Computed values

Sn on Ga's site near the interface of amorphous HfO2 on amorphous InGa3Zn2O8, 0.4 Å into the amorphous InGa3Zn2O8 from interface 2, at a site bonded to 4 O | HISS (remark: one site in one model; one charge is only metastable; the glass itself may hold the carrier; the same calculation in HSE06 missed its lab check) | defect level (+1/0) above E<sub>V</sub> of a-InGa<sub>3</sub>Zn<sub>2</sub>O<sub>8</sub> 4.08 eV